First-principles data

[MACE-MPA-0 (machine-learned potential)] trigonal ZnMgSrSb2O8 (P3): V/N = 17.9 Å³/atom
[vdW-DF3-opt1] orthorhombic dilithium disulfide (LiS) (Fmmm): V/N = 20.5 Å³/atom